Compound  Symmetry  Case  Functional  V/N [Å³/atom]
LaYAl$_{2}$O$_{6}$  I$\bar{4}$2m  uniaxial [100] strain of -1.6%  DFT-PBE  11